Computed values

crystal, case, theory, remark, C_Q (e²qQ/h) of ⁷¹Ga [MHz]
amorphous InGaZnO4 generated with a cooling rate of 270 K/ps, "Ga atom (bonded to 4 O; 3.17 Å from the defect) at interstitial H (charge -1; as a hydroxyl; nearest metals Ga at 2.4 Å, In at 2.5 Å, Zn at 2.6 Å, In at 2.7 Å and Zn at 2.7 Å)", HSE06 on r²SCAN geometries, "such values missed their lab check; a learned potential made the glass; it may ionize in a larger cell; metals trap two of the electrons, and in HSE06 such forms are almost never as stable as charge +1; includes a lasting rearrangement of the glass", 21.6